Simulation summary

Compound  Space group  System  Functional  Remark  net magnetic moment μ [Bohr magnetons per atom]
MoMn  Cmmm  +0.5% uniaxial strain along [100]  LDA  -  0.6
V2Cr2TlO10  C2/m  -  r2SCAN  -  0.2
TiMn3O6  R3  -  LDA  -  0.3
NaCa2Co3O6  Fmmm  -  r2SCAN  -  0.0
Fe₃Ni₃AsP₂  Pm  -  PBE  -  0.4
Ni₃ZnTa₂O₉  P3c1  -  r2SCAN  -  0.0
Co2PtMn  Pmmm  -  PBE  not the ground state  0.9
PtTiSi  F-43m  -  revPBE  -  0.0